Relaxed structures from a DFT study of Cu on Zn's site at the Zn core of the 30° Shockley partial in ZnSe (F-43m)

They can include metastable forms and reference structures, such as a clean host or a free molecule. Learned potentials proposed many of the starting structures, and made any amorphous part.

The defect in the dipole's cell (CuSe288Zn287, charge -1), relaxed in r2SCAN:
576
Lattice="21.4935 -19.6491 0.9503 20.2659 19.6491 -1.1305 0 0 16.0278" pbc="T T T"
Se 11.007 9.376 -0.538
Zn 27.249 10.256 -0.522
Se 27.238 12.688 -0.484
Se 15.692 6.112 -0.378
Zn 24.977 6.963 -0.41
Se 17.99 9.384 -0.377
Se 24.943 9.409 -0.43
Zn 13.33 10.18 -0.438
Zn 20.307 10.206 -0.375
Se 13.354 12.656 -0.435
Se 20.314 12.661 -0.354
Zn 15.684 13.462 -0.363
Zn 22.634 13.497 -0.387
Zn 22.735 3.681 -0.266
Se 22.672 6.13 -0.347
Zn 18.006 6.924 -0.344
Se 22.665 15.946 -0.318
Zn 18.071 16.758 -0.27
Se 25.244 -0.432 -0.069
Zn 20.614 0.409 -0.084
Zn 27.478 0.51 -0.107
Zn 13.695 0.389 -0.033
Se 16.166 -3.692 0.147
Zn 18.451 -2.865 0.084
Zn 25.426 -2.879 0.12
Se 27.866 -6.95 0.248
Se 30.202 -3.626 0.227
Se 13.921 -6.968 0.33
Zn 30.185 -6.123 0.322
Zn 11.546 -2.867 0.288
Zn 9.292 -6.15 0.541
Se 9.273 -3.732 0.614
Zn 32.551 -2.9 0.573
Se 37.228 -3.722 0.66
Zn 4.725 -2.853 0.747
Se 39.685 -0.429 0.805
Se 4.805 -0.403 0.854
Se 32.759 -0.418 0.853
Zn 37.406 0.415 0.854
Zn 9.392 0.277 1.049
Zn 2.54 0.427 0.951
Se 37.579 2.862 1.056
Zn 5.122 3.674 1.192
Zn 33.032 3.784 1.211
Se 33.061 6.207 1.266
Zn 30.745 0.708 1.436
Se 9.818 2.761 1.365
Se 30.735 3.042 1.433
Zn 7.519 6.895 1.398
Zn 28.445 7.011 1.405
Se 12.166 6.044 1.535
Se 28.408 9.449 1.47
Zn 26.089 13.509 1.532
Zn 12.174 3.534 1.59
Zn 26.185 3.704 1.618
Se 26.146 6.152 1.587
Zn 14.481 6.882 1.613
Se 14.493 9.36 1.573
Se 21.47 9.393 1.626
Zn 16.814 10.181 1.623
Zn 23.782 10.223 1.578
Se 16.838 12.647 1.639
Se 23.775 12.668 1.607
Se 16.957 2.85 1.726
Se 23.902 2.859 1.75
Zn 19.255 3.668 1.747
Se 19.19 6.122 1.666
Zn 21.498 6.942 1.652
Zn 19.162 13.474 1.654
Se 19.209 15.932 1.724
Zn 21.538 16.775 1.699
Se 21.788 -0.42 1.936
Se 28.708 -0.407 1.924
Zn 17.149 0.399 1.917
Zn 24.069 0.419 1.91
Se 14.882 -0.427 1.973
Se 24.251 -16.767 2.106
Zn 19.633 -15.947 2.132
Se 19.631 -3.684 2.097
Se 26.641 -3.677 2.144
Zn 14.974 -2.871 2.139
Zn 21.93 -2.869 2.083
Se 19.701 -13.495 2.208
Se 26.66 -13.505 2.224
Zn 22.023 -12.675 2.189
Se 22.043 -10.217 2.211
Zn 17.41 -9.393 2.249
Zn 24.364 -9.409 2.227
Se 17.386 -6.95 2.229
Se 24.356 -6.946 2.191
Zn 19.689 -6.133 2.18
Zn 26.676 -6.147 2.235
Zn 28.96 -2.873 2.184
Zn 15.105 -12.65 2.292
Se 29.019 -10.263 2.316
Se 15.104 -10.214 2.328
Se 31.352 -6.954 2.346
Zn 12.748 -6.139 2.334
Se 12.705 -3.718 2.286
Zn 31.338 -9.444 2.4
Zn 10.456 -9.393 2.475
Se 10.447 -6.966 2.529
Zn 33.687 -6.178 2.513
Se 33.731 -3.7 2.579
Zn 8.135 -2.826 2.627
Se 5.828 -3.709 2.734
Zn 36.083 -2.901 2.666
Se 36.23 -0.437 2.844
Zn 40.855 0.417 2.817
Se 1.376 -0.415 2.946
Zn 6.016 0.365 2.864
Zn 33.981 0.467 2.869
Se 8.226 -0.465 2.978
Zn 36.47 3.714 3.074
Se 6.264 2.84 3.196
Se 34.156 2.888 3.184
Zn 31.901 7.014 3.282
Zn 8.665 3.502 3.382
Zn 29.578 3.815 3.431
Se 8.672 6.032 3.406
Se 29.585 6.232 3.44
Zn 10.988 6.874 3.516
Se 11.004 9.366 3.466
Zn 27.245 10.256 3.479
Se 27.237 12.687 3.522
Se 13.434 2.799 3.633
Se 15.689 6.105 3.626
Zn 24.973 6.966 3.582
Se 17.989 9.382 3.629
Se 24.941 9.41 3.577
Zn 13.327 10.176 3.566
Zn 20.305 10.206 3.63
Se 13.353 12.653 3.57
Zn 15.683 13.46 3.642
Zn 22.634 13.496 3.62
Se 27.341 2.894 3.667
Zn 15.729 3.638 3.703
Zn 22.731 3.685 3.739
Se 22.671 6.133 3.659
Zn 18.002 6.921 3.66
Se 20.314 12.661 3.653
Se 22.665 15.945 3.691
Zn 18.072 16.758 3.735
Se 20.441 2.855 3.766
Se 11.443 -0.511 3.859
Se 18.328 -0.417 3.939
Se 25.251 -0.422 3.936
Zn 20.61 0.408 3.922
Zn 27.499 0.474 3.892
Zn 13.652 0.323 3.98
Se 20.768 -16.778 4.127
Zn 23.104 -15.951 4.112
Se 23.122 -3.683 4.101
Zn 18.445 -2.865 4.09
Zn 25.431 -2.875 4.125
Se 23.172 -13.49 4.189
Zn 18.56 -12.667 4.219
Zn 25.506 -12.686 4.221
Se 18.569 -10.218 4.247
Se 25.529 -10.217 4.236
Zn 20.882 -9.402 4.215
Se 20.864 -6.948 4.186
Zn 16.21 -6.128 4.233
Zn 23.176 -6.14 4.186
Se 16.157 -3.688 4.151
Se 30.202 -3.626 4.235
Se 16.245 -13.492 4.283
Zn 13.936 -9.396 4.338
Zn 27.86 -9.423 4.301
Se 13.915 -6.964 4.332
Se 27.864 -6.943 4.254
Zn 30.187 -6.125 4.329
Zn 11.563 -2.846 4.327
Se 11.625 -10.205 4.465
Zn 9.287 -6.135 4.551
Se 9.272 -3.724 4.612
Zn 32.551 -2.906 4.58
Se 37.228 -3.723 4.666
Zn 4.725 -2.854 4.757
Se 39.686 -0.429 4.81
Se 4.804 -0.404 4.877
Se 32.766 -0.415 4.86
Zn 37.407 0.416 4.859
Zn 2.539 0.425 4.963
Se 37.584 2.863 5.066
Zn 5.111 3.678 5.184
Zn 33.076 3.791 5.203
Se 33.062 6.208 5.276
Zn 30.739 0.68 5.408
Se 9.899 2.767 5.439
Zn 7.513 6.909 5.374
Se 30.749 3.04 5.461
Se 12.185 6.088 5.541
Zn 28.42 7.024 5.453
Se 28.407 9.451 5.475
Zn 26.095 13.515 5.538
Zn 12.207 3.605 5.588
Se 26.134 6.158 5.595
Zn 14.502 6.901 5.617
Se 14.5 9.374 5.579
Se 21.469 9.396 5.633
Zn 16.82 10.188 5.629
Zn 23.781 10.228 5.585
Se 16.839 12.651 5.646
Se 23.779 12.674 5.615
Se 16.952 2.851 5.73
Zn 26.174 3.721 5.66
Se 19.187 6.123 5.672
Zn 21.495 6.945 5.658
Zn 19.164 13.476 5.661
Se 19.207 15.933 5.73
Zn 21.535 16.776 5.706
Zn 10.275 0.277 5.768
Se 23.904 2.859 5.754
Zn 19.25 3.668 5.753
Se 21.791 -0.418 5.941
Se 28.707 -0.407 5.938
Zn 17.15 0.401 5.929
Zn 24.072 0.417 5.92
Se 14.884 -0.431 5.99
Se 24.245 -16.768 6.113
Zn 19.64 -15.947 6.141
Se 19.631 -3.683 6.102
Zn 21.93 -2.869 6.09
Se 19.702 -13.495 6.215
Se 26.657 -13.501 6.225
Zn 22.026 -12.674 6.197
Se 22.044 -10.216 6.219
Zn 24.365 -9.409 6.235
Se 17.385 -6.949 6.233
Se 24.357 -6.945 6.199
Zn 19.689 -6.132 6.185
Zn 26.677 -6.148 6.245
Se 26.641 -3.675 6.153
Zn 14.983 -2.871 6.157
Zn 28.962 -2.886 6.195
Zn 15.115 -12.646 6.297
Se 29.018 -10.255 6.314
Se 15.102 -10.212 6.333
Zn 17.411 -9.392 6.254
Zn 12.752 -6.154 6.349
Se 12.717 -3.733 6.303
Zn 31.34 -9.447 6.405
Se 31.353 -6.956 6.353
Zn 10.459 -9.397 6.484
Se 10.446 -6.972 6.532
Zn 33.688 -6.18 6.519
Se 33.732 -3.7 6.585
Zn 8.165 -2.859 6.646
Se 5.843 -3.699 6.742
Zn 36.085 -2.903 6.673
Zn 40.851 0.418 6.824
Se 8.214 -0.438 6.905
Se 36.233 -0.437 6.85
Zn 5.982 0.441 6.873
Zn 33.987 0.465 6.885
Se 1.369 -0.414 6.953
Zn 36.472 3.715 7.08
Se 6.275 2.884 7.193
Se 34.15 2.889 7.189
Zn 31.908 7.019 7.3
Zn 8.673 3.62 7.369
Se 8.666 6.103 7.4
Zn 29.56 3.827 7.479
Se 29.587 6.237 7.455
Zn 11.001 6.885 7.531
Se 11.008 9.376 7.476
Zn 27.244 10.257 7.491
Se 27.237 12.688 7.529
Se 13.445 2.829 7.639
Se 15.692 6.112 7.636
Zn 24.966 6.971 7.603
Se 17.989 9.385 7.637
Se 24.94 9.412 7.584
Zn 13.331 10.18 7.575
Zn 20.305 10.207 7.639
Se 13.355 12.656 7.578
Zn 22.633 13.497 7.627
Se 27.335 2.892 7.681
Zn 15.749 3.649 7.716
Zn 22.732 3.686 7.749
Se 22.668 6.133 7.666
Zn 18.005 6.925 7.67
Se 20.314 12.662 7.66
Zn 15.685 13.461 7.651
Se 22.665 15.946 7.696
Zn 18.073 16.758 7.743
Se 20.442 2.856 7.77
Se 11.452 -0.466 7.938
Se 18.335 -0.418 7.945
Se 25.251 -0.421 7.946
Zn 20.615 0.409 7.931
Zn 27.498 0.47 7.918
Zn 13.694 0.388 7.981
Se 20.77 -16.778 8.136
Zn 23.106 -15.95 8.122
Se 23.122 -3.682 8.108
Zn 18.451 -2.866 8.098
Zn 25.431 -2.877 8.135
Se 23.174 -13.49 8.197
Zn 18.56 -12.667 8.227
Zn 25.511 -12.689 8.23
Se 25.531 -10.22 8.244
Zn 20.88 -9.401 8.222
Se 20.863 -6.947 8.193
Zn 16.214 -6.133 8.24
Zn 23.174 -6.139 8.194
Se 16.165 -3.693 8.161
Se 30.203 -3.627 8.243
Se 16.244 -13.492 8.29
Se 18.567 -10.218 8.254
Zn 13.94 -9.401 8.349
Zn 27.863 -9.433 8.312
Se 13.919 -6.97 8.344
Se 27.866 -6.949 8.262
Zn 30.187 -6.128 8.337
Zn 11.546 -2.868 8.302
Se 11.625 -10.204 8.475
Zn 9.292 -6.151 8.555
Se 9.273 -3.733 8.628
Zn 32.554 -2.909 8.588
Se 37.229 -3.723 8.673
Zn 4.725 -2.853 8.761
Se 39.687 -0.43 8.818
Se 4.804 -0.403 8.868
Se 32.769 -0.418 8.869
Zn 37.409 0.415 8.869
Zn 2.539 0.427 8.965
Zn 9.391 0.276 9.063
Se 37.582 2.862 9.071
Zn 5.122 3.673 9.207
Zn 33.077 3.791 9.219
Se 33.063 6.208 9.288
Zn 30.744 0.679 9.423
Se 9.818 2.76 9.379
Zn 7.519 6.895 9.412
Se 30.752 3.04 9.466
Se 12.166 6.044 9.549
Zn 28.419 7.025 9.484
Se 28.407 9.452 9.483
Zn 26.087 13.51 9.547
Zn 12.173 3.534 9.604
Se 26.133 6.158 9.605
Zn 14.481 6.882 9.627
Se 14.493 9.36 9.586
Se 21.468 9.394 9.64
Zn 16.814 10.181 9.638
Zn 23.779 10.224 9.597
Se 23.774 12.669 9.622
Se 16.957 2.85 9.739
Zn 26.174 3.721 9.693
Se 19.189 6.122 9.679
Zn 21.496 6.943 9.67
Se 16.837 12.647 9.654
Zn 19.162 13.474 9.669
Se 19.208 15.932 9.738
Zn 21.538 16.775 9.713
Se 23.903 2.859 9.762
Zn 19.255 3.668 9.762
Se 21.791 -0.418 9.95
Se 28.71 -0.406 9.949
Zn 17.149 0.399 9.931
Zn 24.072 0.418 9.936
Se 14.881 -0.427 9.987
Se 24.251 -16.768 10.12
Zn 19.638 -15.947 10.147
Se 19.632 -3.683 10.111
Zn 21.931 -2.868 10.099
Se 19.701 -13.495 10.222
Se 26.66 -13.505 10.238
Zn 22.024 -12.674 10.203
Se 22.043 -10.216 10.225
Zn 24.364 -9.408 10.241
Se 17.385 -6.949 10.243
Se 24.357 -6.945 10.205
Zn 19.689 -6.132 10.194
Se 26.641 -3.674 10.16
Zn 14.974 -2.871 10.153
Zn 28.964 -2.886 10.205
Zn 15.116 -12.647 10.309
Se 29.019 -10.263 10.33
Se 15.103 -10.214 10.343
Zn 17.411 -9.393 10.264
Zn 12.749 -6.139 10.35
Zn 26.677 -6.147 10.25
Se 12.705 -3.719 10.3
Zn 31.338 -9.445 10.415
Se 31.352 -6.956 10.361
Zn 10.46 -9.393 10.499
Se 10.446 -6.968 10.542
Zn 33.688 -6.181 10.527
Se 33.732 -3.702 10.593
Zn 8.134 -2.826 10.641
Se 5.828 -3.709 10.748
Zn 36.084 -2.903 10.681
Zn 40.855 0.417 10.832
Se 36.234 -0.438 10.857
Zn 6.016 0.365 10.878
Zn 33.987 0.463 10.903
Se 8.225 -0.465 10.991
Se 1.375 -0.415 10.96
Zn 36.47 3.713 11.088
Se 6.263 2.84 11.21
Se 34.154 2.886 11.196
Zn 31.902 7.013 11.321
Zn 8.665 3.501 11.396
Se 8.672 6.032 11.419
Zn 29.577 3.815 11.527
Se 29.586 6.231 11.47
Zn 10.988 6.873 11.53
Se 11.003 9.366 11.481
Zn 27.244 10.256 11.504
Se 27.237 12.687 11.535
Se 13.434 2.799 11.647
Se 15.689 6.105 11.64
Zn 24.972 6.965 11.625
Se 17.988 9.382 11.643
Se 24.94 9.409 11.592
Zn 13.327 10.176 11.581
Zn 20.305 10.205 11.646
Se 13.352 12.652 11.585
Zn 22.633 13.496 11.635
Se 27.339 2.893 11.696
Zn 15.729 3.637 11.717
Se 22.669 6.131 11.674
Zn 18.002 6.921 11.676
Se 20.314 12.66 11.667
Zn 15.683 13.46 11.657
Se 22.665 15.945 11.705
Zn 18.071 16.758 11.75
Se 20.442 2.855 11.778
Zn 22.734 3.684 11.763
Se 11.443 -0.511 11.873
Zn 20.61 0.408 11.938
Zn 27.502 0.474 11.94
Se 18.327 -0.418 11.952
Se 25.252 -0.421 11.954
Zn 13.652 0.323 11.994
Se 20.767 -16.778 12.143
Zn 23.103 -15.951 12.126
Se 23.122 -3.683 12.115
Zn 18.445 -2.865 12.105
Zn 25.431 -2.875 12.145
Se 23.171 -13.491 12.203
Zn 18.559 -12.668 12.235
Zn 25.505 -12.686 12.235
Se 25.529 -10.217 12.249
Zn 20.881 -9.402 12.229
Se 20.864 -6.948 12.2
Zn 16.21 -6.129 12.248
Zn 23.175 -6.14 12.201
Se 16.156 -3.688 12.165
Se 16.244 -13.493 12.3
Se 18.568 -10.219 12.261
Zn 27.859 -9.424 12.315
Se 13.915 -6.964 12.347
Se 27.864 -6.944 12.268
Zn 30.187 -6.125 12.345
Se 30.204 -3.627 12.251
Zn 11.563 -2.846 12.341
Zn 13.936 -9.396 12.357
Se 11.625 -10.206 12.484
Zn 9.287 -6.136 12.567
Se 9.271 -3.725 12.625
Zn 32.555 -2.903 12.595
Se 37.227 -3.724 12.681
Zn 4.724 -2.854 12.772
Se 39.686 -0.429 12.824
Se 4.804 -0.404 12.891
Se 32.768 -0.422 12.877
Zn 37.407 0.415 12.877
Zn 2.539 0.425 12.977
Se 37.578 2.862 13.082
Zn 5.11 3.677 13.198
Zn 33.033 3.776 13.217
Se 33.059 6.202 13.302
Zn 30.74 0.707 13.399
Zn 7.512 6.908 13.388
Se 9.899 2.767 13.453
Se 30.74 3.045 13.5
Zn 28.441 7.013 13.529
Se 28.407 9.449 13.489
Zn 12.207 3.605 13.602
Se 12.185 6.088 13.555
Se 26.143 6.148 13.613
Zn 14.502 6.901 13.631
Se 14.5 9.374 13.593
Se 21.47 9.395 13.647
Zn 16.82 10.188 13.644
Zn 23.783 10.227 13.604
Se 23.78 12.673 13.629
Zn 26.095 13.514 13.553
Se 16.952 2.851 13.743
Zn 26.199 3.703 13.74
Se 19.188 6.123 13.686
Zn 21.497 6.943 13.677
Se 16.839 12.651 13.66
Zn 19.163 13.476 13.675
Se 19.207 15.933 13.745
Zn 21.535 16.776 13.72
Zn 10.275 0.277 13.782
Se 23.907 2.859 13.768
Zn 19.252 3.668 13.767
Zn 17.15 0.401 13.943
Zn 24.069 0.42 13.943
Se 14.884 -0.43 14.004
Se 21.788 -0.42 13.954
Se 28.716 -0.402 13.956
Se 24.245 -16.768 14.127
Se 19.63 -3.684 14.116
Zn 21.929 -2.869 14.105
Zn 19.634 -15.948 14.155
Se 19.701 -13.496 14.23
Se 26.656 -13.502 14.239
Zn 22.024 -12.675 14.211
Se 22.043 -10.217 14.232
Zn 24.365 -9.41 14.249
Se 17.385 -6.95 14.247
Se 24.357 -6.947 14.213
Zn 19.688 -6.133 14.2
Se 26.641 -3.677 14.167
Zn 14.983 -2.87 14.171
Zn 28.96 -2.871 14.207
Zn 15.102 -12.65 14.316
Se 29.017 -10.256 14.328
Se 15.102 -10.214 14.348
Zn 17.409 -9.394 14.269
Zn 26.677 -6.148 14.259
Se 12.717 -3.732 14.317
Zn 31.34 -9.447 14.419
Se 31.353 -6.957 14.367
Zn 12.751 -6.153 14.365
Zn 10.456 -9.397 14.508
Se 10.447 -6.971 14.545
Zn 33.687 -6.18 14.534
Se 33.731 -3.703 14.601
Zn 8.165 -2.859 14.661
Zn 36.081 -2.9 14.688
Se 5.843 -3.699 14.755
Zn 40.85 0.418 14.839
Se 8.214 -0.438 14.919
Se 36.229 -0.436 14.865
Zn 5.982 0.441 14.887
Zn 33.98 0.473 14.905
Se 1.369 -0.414 14.967
Zn 36.452 3.712 15.096
Se 6.275 2.884 15.207
Se 34.137 2.893 15.207
Zn 31.853 7.013 15.319
Zn 8.673 3.621 15.383
Se 8.666 6.103 15.414
Cu 29.584 3.796 15.485
Se 29.595 6.171 15.468
Zn 11.001 6.885 15.544
Se 13.446 2.83 15.653
Se 27.387 2.902 15.702
Zn 15.75 3.649 15.73
Se 20.441 2.855 15.784
Se 11.452 -0.465 15.951
Se 18.334 -0.418 15.959
Se 20.768 -16.778 16.15
Zn 23.104 -15.95 16.136
Se 23.118 -3.687 16.122
Se 23.174 -13.49 16.211
Zn 18.556 -12.669 16.241
Zn 25.51 -12.69 16.244
Zn 20.879 -9.403 16.236
Se 20.861 -6.95 16.207
Zn 23.172 -6.142 16.207
Se 16.242 -13.493 16.305
Se 18.566 -10.22 16.268
Se 25.531 -10.221 16.257
Zn 27.863 -9.433 16.326
Zn 16.214 -6.132 16.254
Zn 13.937 -9.4 16.363
Se 11.629 -10.201 16.49
